formula & space group & functional & result \\
\hline
Y2Ni4AuGe3 & P-4m2 & r²SCAN & nearest neighbours (Ni–Ge) 2.28 Å; nearest neighbours (Ni–Au) 2.47 Å; nearest neighbours (Y–Ni) 3.07 Å \\
ordered Mg₁.₅Zn₃.₅Cu & #166 & r²SCAN & nearest neighbours (Cu–Zn) 2.49 Å; nearest neighbours (Zn–Zn) 2.52 Å; nearest neighbours (Mg–Cu) 2.92 Å; nearest neighbours (Mg–Zn) 2.97 Å \\